DFT results

SiHI(ads) on CoSi₂(111) with Si termination; rev-vdW-DF2; shortest bond from adsorbate Si to surface Co 2.25 Å; shortest bond from adsorbate Si to surface Si 2.42 Å; Si-H bond length within the adsorbate 1.50 Å; Si-I bond length within the adsorbate 2.48 Å